transition-state theory on ωB97M-V//r2SCAN+rVV10 predicts that the reaction In-O-H* + HfCl4 → In-O-HfCl3* + HCl (next cycle's ligand exchange; following O-H* + InMe3 → O-InMe2* + CH4 and then O-InMe2* + H2O → O-InMe(OH)* + CH4 and then O-InMe(OH)* + H2O → O-In(OH)2* + CH4; the grafted In is bonded to one O and one OH of the surface) on α-cristobalite SiO2(101) with single silanols (one OH per surface Si) at 4.9 per nm² (1.63 nm² surface cell) (remark: r2SCAN+rVV10 missed its lab check on barriers; the products lie above the transition state) has a lg(k/s⁻¹), adsorbed state → TS, at 100 °C of -2.8, a lg(k/s⁻¹), adsorbed state → TS, at 200 °C of 0.7, a lg(k/s⁻¹), adsorbed state → TS, at 300 °C of 2.9 and a lg(k/s⁻¹), adsorbed state → TS, at 400 °C of 4.5.
transition-state theory on r2SCAN+rVV10 predicts that the etch step (*Si)2(*SiH)SiH + HF(g) + HF(g) → (*Si)2(*SiH)SiF + HF(g) + H2(g) (HF replacing H, with a second HF as the proton's relay) on dimer-reconstructed Si(100)-(2×1) surface with each dimer atom capped by one H (1.18 nm² surface cell) (remark: this method missed its lab check on barriers) has a log10 of the rate coefficient in s⁻¹ for crossing the activation barrier from the adsorbed state, 25 °C of -5.9, a log10 of the rate coefficient in s⁻¹ for crossing the activation barrier from the adsorbed state, 250 °C of 1.5 and a log10 of the rate coefficient in s⁻¹ for crossing the activation barrier from the adsorbed state, 600 °C of 5.4.